Calculated properties

At the DFT-HSE06 level, PrAlO3 in R-3c (remark: 4f levels left out) shows a calculated band gap of 5.49 eV.
At the DFT-r2SCAN level, the (221) surface of VZn2Al in P4/mmm shows a surface formation energy of 1.70 J/m2.
At the DFT-r2SCAN level, Sr15SnNb8O24N8 in Cm shows a volumetric mass density of 5.32 g/cm³, an energy above the lowest-energy combination of other phases of 34 meV/atom and an energy of cohesion of 5.96 eV/atom.
At the r²SCAN+rVV10 level, SiTeS in P21/c shows a volumetric mass density of 3.57 g/cm³, an energy above the lowest-energy combination of other phases of 28 meV/atom and an energy of cohesion of 3.86 eV/atom.
At the RPBE level, the (001) facet of Au1 Cu1 Sn1 in #139 shows a DFT-RPBE adsorption energy E$_{ads}$ of H of 0.44 eV, a DFT-RPBE adsorption energy E$_{ads}$ of O of 1.81 eV and a hydrogen adsorption energy minus oxygen adsorption energy calculated with the RPBE functional of -1.38 eV.
At the DFT-r2SCAN level, the (201) surface of La8Sc7AlO24 in P-1 shows an IP of 5.96 eV.
At the DFT-PBEsol level, Cu1 Sb3 Sn2 in #9 (compare: mixture) shows a PBEsol equilibrium volume of 31.17 A^3/atom and a PBEsol formation energy of 0.069 eV/atom.
According to DFT-r2SCAN, Nd5 Te6 in #12 has a volumetric mass density of 6.51 g/cm³, an energy above the lowest-energy combination of other phases of -38 meV/atom and an electronic density of states at the Fermi level N(E$_F$) of 0.46 per eV per atom.
At the DFT-r2SCAN level, CaNiSb2 in P4/nmm shows a cell volume per atom of 23.4 A^3/atom.
According to DFT-r2SCAN, the (311) facet of rock salt cadmium sulfide in #225 has a surface formation energy of 0.51 J/m2.
At the DFT-r2SCAN level, Ag2 In5 Sr1 in #71 shows a magnetic moment of 0.00 Bohr magnetons per atom.
At the r²SCAN+rVV10 level, YBiO3 in R3c shows a volumetric mass density of 7.41 g/cm³, an energy above the lowest-energy combination of other phases of 62 meV/atom and an energy of cohesion of 5.68 eV/atom.
According to HSE06+D3, ZrSe3 in P21/m has a calculated band gap of 0.68 eV. Experiment gives it an optical gap of 1.25 eV (ZrSe3 type).
According to DFT-HSE06, O8 Sn1 Zr3 in #1 has a calculated band gap of 5.12 eV.
According to r²SCAN+rVV10, Ca1 Ir1 in #166 has a volumetric mass density of 6.75 g/cm³, an energy above the lowest-energy combination of other phases of 154 meV/atom, an energy of cohesion of 5.17 eV/atom and an electronic density of states at the Fermi level N(E$_F$) of 0.77 per eV per atom.
According to a learned potential, on slabs that it relaxed and DFT didn't, Se1 Te4 Zn5 in #82 has an area-weighted surface energy of the Wulff shape (MLIP-relaxed slabs, no DFT relaxation) of 0.46 J/m2, an area fraction of the dominant facet family in the Wulff shape (MLIP-relaxed slabs, no DFT relaxation) of 66 %, a Wulff shape flatness (MLIP-relaxed slabs, no DFT relaxation) of 1, an elongation of the equilibrium crystal shape from slabs relaxed with a machine-learned potential rather than DFT of 1 and an ECS sphericity from MLFF-relaxed slabs without DFT relaxation of 0.90.
According to derived from HSE06, and from the study of self-trapping (r²SCAN+rVV10, with the carrier's self-interaction removed), with any spin-orbit correction, baddeleyite-type tantalum oxynitride has a calculated band gap (including any spin-orbit correction) minus the self-trapped hole level depth of 2.42 eV.
At the DFT-r2SCAN level, LiAlZrO4 in Imma shows a shear modulus of elasticity of 79 GPa and a modulus of elasticity of 196 GPa.
According to DFT-HSE06, BeZnSi2As4 in I-4 has a cell volume per atom of 20.2 A^3/atom.
According to DFT-r2SCAN, the (0001) facet of Al5 Mn2 in #194 has a molecular NH$_3$ adsorption energy (DFT, r2SCAN) of -1.08 eV.
According to r²SCAN+rVV10, BiAsSe in Pnma has a cell volume per atom of 26.4 A^3/atom.
At the DFT-r2SCAN level, Bi15 O24 Y1 in #6 shows a hole polaron level above the VBM of 1.36 eV and an E$_{ST}$(h⁺) of 0.53 eV.
According to r²SCAN+rVV10, Rb1 Se3 Tl1 in #36 has a calculated band gap of 0.78 eV.
According to r²SCAN+rVV10, a neutral Zn vacancy in Zn3TeSe2 in Cc (Zn-rich) has a defect formation energy of 2.97 eV.